We ran PBE+D3(BJ) on hexagonal TaTe2 (tantalum ditelluride) (P63/mmc) and found that its formation energy is -0.33 eV/atom.
We ran PBEsol+D3(BJ) on trigonal InGa2As2Sb (P3m1) and found that its formation energy is -0.09 eV/atom.
We ran LDA on monoclinic GeSi2N4 (P21/m) (remark: doubtful: it includes the strain energy of another functional's geometry) and found that its formation energy is -1.21 eV/atom.
We ran r2SCAN+rVV10 on monoclinic PbCd2SeTe2 (Cm) (remark: doubtful: it includes the strain energy of another functional's geometry) and found that its formation energy is -0.46 eV/atom.
When WMoC (Pna21) is calculated with PBE, the formation energy is -0.15 eV/atom.
When orthorhombic In2GaAlN4 (Aem2) is calculated with PW91 (remark: doubtful: it includes the strain energy of another functional's geometry), the formation energy is -0.42 eV/atom.
We ran rev-vdW-DF2 on trigonal PbSiCO (P3m1) and found that its formation energy is -0.47 eV/atom.
We ran r2SCAN on rhombohedral InGaAl3As5 (R3m) (remark: doubtful: it includes the strain energy of another functional's geometry) and found that its formation energy is -0.52 eV/atom.
We ran MACE-MPA-0 (machine-learned potential) on tetragonal ScBa2BiO6 (P4/mmm) (ordering with P4/mmm symmetry, 67% of pairs unlike) and found that its formation energy is -2.53 eV/atom.
When NbSiC2 (P63mc) is calculated with MACE-MPA-0 (machine-learned potential), the formation energy is 0.07 eV/atom.
When Li2NbPO6 (R3) is calculated with MACE-MPA-0 (machine-learned potential), the formation energy is -2.35 eV/atom.
We ran PBE+U on orthorhombic Sr2YNi3O7 (Pmm2) and found that its formation energy is -2.24 eV/atom.
When tetragonal Sr2ZrNbO6 (P4/mmm) is calculated with PBEsol (remark: doubtful: it includes the strain energy of another functional's geometry), the formation energy is -3.26 eV/atom.
We ran AM05 on orthorhombic Pt4GeSi3 (Cmc21) and found that its formation energy is -0.69 eV/atom.
When monoclinic HfZrTi2N4 (C2/m) is calculated with PBEsol, the formation energy is -1.88 eV/atom.
We ran MACE-MPA-0 (machine-learned potential) on monoclinic Co3Ir2Si10 (C2/m) and found that its formation energy is -0.48 eV/atom.